{"compound": "RuScZr", "space_group": "Cmcm", "method": "r2SCAN meta-GGA", "EFG tensor eigenvalue Vzz for Sc [×10²¹ V/m²]": -1.68, "EFG asymmetry parameter η at the Sc site": 0.03, "magnitude of e²qQ/h at the Sc site [MHz]": 8.94, "position of the highest-frequency peak in the scandium NQR spectrum [MHz]": 1.92, "EFG tensor eigenvalue Vzz for Zr [×10²¹ V/m²]": 7.40, "EFG asymmetry parameter η at the Zr site": 0.05}
{"compound": "FeNa6S4", "space_group": "P6_3mc", "method": "r2SCAN meta-GGA", "EFG tensor eigenvalue Vzz for Fe [×10²¹ V/m²]": 17.3, "EFG asymmetry parameter η at the Fe site": 0.01}
{"compound": "ScPt2Cu", "space_group": "Pmmm", "method": "r2SCAN meta-GGA", "EFG tensor eigenvalue Vzz for Sc [×10²¹ V/m²]": -2.55, "EFG asymmetry parameter η at the Sc site": 0.35, "magnitude of e²qQ/h at the Sc site [MHz]": 13.6, "position of the highest-frequency peak in the scandium NQR spectrum [MHz]": 2.88, "EFG tensor eigenvalue Vzz for Cu [×10²¹ V/m²]": 3.38, "EFG asymmetry parameter η at the Cu site": 0.21}
{"compound": "Ca7Mg6Si14", "space_group": "P6/mmm", "method": "r2SCAN meta-GGA", "EFG tensor eigenvalue Vzz for Mg [×10²¹ V/m²]": 0.41, "EFG asymmetry parameter η at the Mg site": 0.05, "magnitude of e²qQ/h at the Mg site [MHz]": 1.99, "position of the highest-frequency peak in the magnesium NQR spectrum [MHz]": 0.597}
{"compound": "N3Y2Zr2", "space_group": "C2/m", "method": "r2SCAN meta-GGA", "EFG tensor eigenvalue Vzz for Y [×10²¹ V/m²]": -1.20, "EFG asymmetry parameter η at the Y site": 0.35, "EFG tensor eigenvalue Vzz for Zr [×10²¹ V/m²]": -8.01, "EFG asymmetry parameter η at the Zr site": 0.42, "magnitude of e²qQ/h at the Zr site [MHz]": 34.1, "position of the highest-frequency peak in the zirconium NQR spectrum [MHz]": 9.90}
{"compound": "Co2GeLaP", "space_group": "I4mm", "method": "r2SCAN meta-GGA", "EFG tensor eigenvalue Vzz for P [×10²¹ V/m²]": 5.46, "EFG asymmetry parameter η at the P site": 0.00}
{"compound": "CdCl3K", "space_group": "Pnma", "method": "r2SCAN+rVV10", "EFG tensor eigenvalue Vzz for K [×10²¹ V/m²]": -0.60, "EFG asymmetry parameter η at the K site": 0.49, "magnitude of e²qQ/h at the K site [MHz]": 0.882, "position of the highest-frequency peak in the potassium NQR spectrum [MHz]": 0.458, "EFG tensor eigenvalue Vzz for Cd [×10²¹ V/m²]": -4.77, "EFG asymmetry parameter η at the Cd site": 0.91}
{"compound": "Sr2Ag4In3Ga", "space_group": "P-4m2", "method": "r2SCAN meta-GGA", "EFG tensor eigenvalue Vzz for Sr [×10²¹ V/m²]": 1.76, "EFG asymmetry parameter η at the Sr site": 0.17, "magnitude of e²qQ/h at the Sr site [MHz]": 13.0, "position of the highest-frequency peak in the strontium NQR spectrum [MHz]": 2.16, "EFG tensor eigenvalue Vzz for Ga [×10²¹ V/m²]": -3.38, "EFG asymmetry parameter η at the Ga site": 0.00}
{"compound": "CsErTe3Zn", "space_group": "Cmcm", "method": "r2SCAN+rVV10", "EFG tensor eigenvalue Vzz for Cs [×10²¹ V/m²]": 3.95, "EFG asymmetry parameter η at the Cs site": 0.35, "magnitude of e²qQ/h at the Cs site [MHz]": 0.328, "position of the highest-frequency peak in the cesium NQR spectrum [MHz]": 0.069, "EFG tensor eigenvalue Vzz for Zn [×10²¹ V/m²]": -2.62, "EFG asymmetry parameter η at the Zn site": 0.57}
{"compound": "Ag3Ba2Zn", "space_group": "Fmmm", "method": "r2SCAN meta-GGA", "EFG tensor eigenvalue Vzz for Zn [×10²¹ V/m²]": 5.55, "EFG asymmetry parameter η at the Zn site": 0.12, "magnitude of e²qQ/h at the Zn site [MHz]": 16.4, "position of the highest-frequency peak in the zinc NQR spectrum [MHz]": 4.90}
{"compound": "Al2CFeTa3", "space_group": "Fd-3m", "method": "r2SCAN meta-GGA", "EFG tensor eigenvalue Vzz for Al [×10²¹ V/m²]": 0.92, "EFG asymmetry parameter η at the Al site": 0.00, "magnitude of e²qQ/h at the Al site [MHz]": 3.27, "position of the highest-frequency peak in the aluminum NQR spectrum [MHz]": 0.981, "EFG tensor eigenvalue Vzz for C [×10²¹ V/m²]": -0.51, "EFG asymmetry parameter η at the C site": 0.01}
{"compound": "BaZn3Sb3", "space_group": "R-3", "method": "r2SCAN+rVV10", "EFG tensor eigenvalue Vzz for Ba [×10²¹ V/m²]": -3.98, "EFG asymmetry parameter η at the Ba site": 0.00, "magnitude of e²qQ/h at the Ba site [MHz]": 22.7, "position of the highest-frequency peak in the barium NQR spectrum [MHz]": 11.4, "EFG tensor eigenvalue Vzz for Zn [×10²¹ V/m²]": 0.95, "EFG asymmetry parameter η at the Zn site": 0.66}
{"compound": "Cl6KMnV", "space_group": "P312", "method": "r2SCAN+U+rVV10", "EFG tensor eigenvalue Vzz for Cl [×10²¹ V/m²]": -8.09, "EFG asymmetry parameter η at the Cl site": 0.86, "magnitude of e²qQ/h at the Cl site [MHz]": 16.0, "position of the highest-frequency peak in the chlorine NQR spectrum [MHz]": 8.93}
{"compound": "CaNiZn", "space_group": "C2/m", "method": "r2SCAN meta-GGA", "EFG tensor eigenvalue Vzz for Ca [×10²¹ V/m²]": -2.56, "EFG asymmetry parameter η at the Ca site": 0.10, "magnitude of e²qQ/h at the Ca site [MHz]": 2.53, "position of the highest-frequency peak in the calcium NQR spectrum [MHz]": 0.541, "EFG tensor eigenvalue Vzz for Ni [×10²¹ V/m²]": 2.40, "EFG asymmetry parameter η at the Ni site": 0.48}
{"compound": "InRh5Zn4", "space_group": "P4/mmm", "method": "r2SCAN meta-GGA", "EFG tensor eigenvalue Vzz for In [×10²¹ V/m²]": -0.90, "EFG asymmetry parameter η at the In site": 0.00, "magnitude of e²qQ/h at the In site [MHz]": 16.8, "position of the highest-frequency peak in the indium NQR spectrum [MHz]": 2.80}
{"compound": "KCmS2", "space_group": "R-3m", "method": "r2SCAN+rVV10", "EFG tensor eigenvalue Vzz for K [×10²¹ V/m²]": -1.56, "EFG asymmetry parameter η at the K site": 0.00, "magnitude of e²qQ/h at the K site [MHz]": 2.27, "position of the highest-frequency peak in the potassium NQR spectrum [MHz]": 1.14, "EFG tensor eigenvalue Vzz for S [×10²¹ V/m²]": 0.026, "EFG asymmetry parameter η at the S site": 0.83}